DFT-r2SCAN run on LaY2Ir2PtZn3 (space group Amm2, no. 38) finished: λ_dip (reflectance) = 460 nm, dip reflectivity R_dip = 51 %
DFT-r2SCAN run on CaYRh2 (space group P4/mmm, no. 123) finished: λ_dip (reflectance) = 440 nm, dip reflectivity R_dip = 34 %